Simulation summary

Q: What does r²SCAN give for Cd2OTe in I-42d?
A: The elastic shear modulus is 14.8 GPa, the modulus of elasticity in tension is 41.3 GPa, the Poisson's coefficient ν is 0.40, the calculated density is 6.43 g cm⁻³, the inverse volume compressibility is 66.2 GPa and the universal elastic anisotropy (AU) is 1.8.

Task: estimate the r²SCAN result for LaRhP2 in R-3m.
Answer: elastic shear modulus 67.6 GPa, modulus of elasticity in tension 172 GPa, Poisson's coefficient ν 0.27, calculated density 6.74 g cm⁻³, inverse volume compressibility 126 GPa and universal elastic anisotropy (AU) 1.5

Task: estimate the r2SCAN+rVV10 result for K4SiS4 in P42/nmc.
Answer: elastic shear modulus 11.0 GPa, modulus of elasticity in tension 28.9 GPa, Poisson's coefficient ν 0.31, calculated density 2.08 g cm⁻³, inverse volume compressibility 25.7 GPa and universal elastic anisotropy (AU) 1.1

Task: estimate the r²SCAN result for BaPF in Cmcm.
Answer: elastic shear modulus 26.7 GPa, modulus of elasticity in tension 68.0 GPa, Poisson's coefficient ν 0.27, calculated density 4.62 g cm⁻³, inverse volume compressibility 49.7 GPa and universal elastic anisotropy (AU) 0.36

Task: estimate the r²SCAN result for CoRu3Al4 in I4/mmm.
Answer: elastic shear modulus 121 GPa, modulus of elasticity in tension 300 GPa, Poisson's coefficient ν 0.24, calculated density 7.58 g cm⁻³, inverse volume compressibility 195 GPa and universal elastic anisotropy (AU) 0.11

Q: What does r²SCAN give for zirconium lead phosphide (Zr5Pb3P) in P63/mcm?
A: The elastic shear modulus is 66.7 GPa, the modulus of elasticity in tension is 166 GPa, the Poisson's coefficient ν is 0.25, the calculated density is 9.32 g cm⁻³, the inverse volume compressibility is 108 GPa and the universal elastic anisotropy (AU) is 0.05.

Task: estimate the r2SCAN+rVV10 result for barium yttrium silver sulfide (BaYAgS3) in C2/m.
Answer: elastic shear modulus 31.1 GPa, modulus of elasticity in tension 80.3 GPa, Poisson's coefficient ν 0.29, calculated density 4.88 g cm⁻³, inverse volume compressibility 63.9 GPa and universal elastic anisotropy (AU) 0.24

Task: estimate the r²SCAN result for intermetallic Ca3Tl5 in Cmcm.
Answer: elastic shear modulus 13.5 GPa, modulus of elasticity in tension 36.0 GPa, Poisson's coefficient ν 0.34, calculated density 8.30 g cm⁻³, inverse volume compressibility 36.5 GPa and universal elastic anisotropy (AU) 0.93

Q: What does r²SCAN give for intermetallic Zn3Al13 in Amm2?
A: The elastic shear modulus is 40.3 GPa, the modulus of elasticity in tension is 105 GPa, the Poisson's coefficient ν is 0.31, the calculated density is 3.61 g cm⁻³, the inverse volume compressibility is 90.5 GPa and the universal elastic anisotropy (AU) is 0.08.

Q: What does r2SCAN+rVV10 give for Cs2Te2 in Pbam?
A: The elastic shear modulus is 10.1 GPa, the modulus of elasticity in tension is 24.9 GPa, the Poisson's coefficient ν is 0.24, the calculated density is 4.94 g cm⁻³, the inverse volume compressibility is 15.6 GPa and the universal elastic anisotropy (AU) is 0.15.

Task: estimate the r²SCAN result for Mg3IrIn in P21/m.
Answer: elastic shear modulus 26.7 GPa, modulus of elasticity in tension 71.7 GPa, Poisson's coefficient ν 0.34, calculated density 6.87 g cm⁻³, inverse volume compressibility 72.2 GPa and universal elastic anisotropy (AU) 1.8

Q: What does r2SCAN+rVV10 give for tin bismuth arsenide (SnBiAs2) in R-3m?
A: The elastic shear modulus is 36.2 GPa, the modulus of elasticity in tension is 93.1 GPa, the Poisson's coefficient ν is 0.29, the calculated density is 7.95 g cm⁻³, the inverse volume compressibility is 72.6 GPa and the universal elastic anisotropy (AU) is 1.4.

Q: What does r2SCAN+rVV10 give for Sn2Cd2SbAs3 in C2?
A: The elastic shear modulus is 23.6 GPa, the modulus of elasticity in tension is 61.9 GPa, the Poisson's coefficient ν is 0.31, the calculated density is 5.69 g cm⁻³, the inverse volume compressibility is 53.9 GPa and the universal elastic anisotropy (AU) is 0.74.

Task: estimate the r²SCAN result for intermetallic CaYCu2Sn2 in P-3m1.
Answer: elastic shear modulus 38.9 GPa, modulus of elasticity in tension 96.3 GPa, Poisson's coefficient ν 0.24, calculated density 6.07 g cm⁻³, inverse volume compressibility 56.7 GPa and universal elastic anisotropy (AU) 0.90

Q: What does r²SCAN give for gold rhodium selenide (AuRhSe4) in P2/m?
A: The elastic shear modulus is 35.1 GPa, the modulus of elasticity in tension is 85.7 GPa, the Poisson's coefficient ν is 0.22, the calculated density is 7.72 g cm⁻³, the inverse volume compressibility is 46.5 GPa and the universal elastic anisotropy (AU) is 0.98.

Q: What does r²SCAN give for strontium titanium oxide (SrTi2O5) in Cmcm?
A: The elastic shear modulus is 55.5 GPa, the modulus of elasticity in tension is 148 GPa, the Poisson's coefficient ν is 0.33, the calculated density is 4.48 g cm⁻³, the inverse volume compressibility is 127 GPa and the universal elastic anisotropy (AU) is 2.0.

Task: estimate the r²SCAN result for hafnium zirconium cobalt silicide (HfZrCoSi2) in C2/m.
Answer: elastic shear modulus 109 GPa, modulus of elasticity in tension 268 GPa, Poisson's coefficient ν 0.23, calculated density 8.13 g cm⁻³, inverse volume compressibility 167 GPa and universal elastic anisotropy (AU) 0.16

Task: estimate the r²SCAN result for Zr2V4Zn3N3 in C2/c.
Answer: elastic shear modulus 119 GPa, modulus of elasticity in tension 293 GPa, Poisson's coefficient ν 0.23, calculated density 6.91 g cm⁻³, inverse volume compressibility 179 GPa and universal elastic anisotropy (AU) 0.03

Q: What does r²SCAN give for intermetallic Ca2AgZn2 in C2/c?
A: The elastic shear modulus is 14.7 GPa, the modulus of elasticity in tension is 39.7 GPa, the Poisson's coefficient ν is 0.35, the calculated density is 4.60 g cm⁻³, the inverse volume compressibility is 43.3 GPa and the universal elastic anisotropy (AU) is 1.8.

Q: What does r2SCAN+rVV10 give for intermetallic CaLa2Bi9 in P4/mmm?
A: The elastic shear modulus is 14.0 GPa, the modulus of elasticity in tension is 38.7 GPa, the Poisson's coefficient ν is 0.39, the calculated density is 9.94 g cm⁻³, the inverse volume compressibility is 56.1 GPa and the universal elastic anisotropy (AU) is 1.6.

Q: What does r²SCAN give for intermetallic VFe2Ni in P4/mmm?
A: The elastic shear modulus is 80.8 GPa, the modulus of elasticity in tension is 210 GPa, the Poisson's coefficient ν is 0.30, the calculated density is 7.91 g cm⁻³, the inverse volume compressibility is 173 GPa and the universal elastic anisotropy (AU) is 2.9.

Task: estimate the r2SCAN+U result for zinc vanadium fluoride (ZnVF6) in P-1.
Answer: elastic shear modulus 26.3 GPa, modulus of elasticity in tension 59.6 GPa, Poisson's coefficient ν 0.13, calculated density 3.88 g cm⁻³, inverse volume compressibility 22.4 GPa and universal elastic anisotropy (AU) 2.3

Task: estimate the r²SCAN result for intermetallic BaIrSn2 in Cmcm.
Answer: elastic shear modulus 29.6 GPa, modulus of elasticity in tension 77.2 GPa, Poisson's coefficient ν 0.30, calculated density 8.78 g cm⁻³, inverse volume compressibility 61.7 GPa and universal elastic anisotropy (AU) 1.1

Q: What does r²SCAN give for barium magnesium indium germanide (BaMg2InGe) in I4mm?
A: The elastic shear modulus is 32.9 GPa, the modulus of elasticity in tension is 78.6 GPa, the Poisson's coefficient ν is 0.19, the calculated density is 4.57 g cm⁻³, the inverse volume compressibility is 42.6 GPa and the universal elastic anisotropy (AU) is 0.25.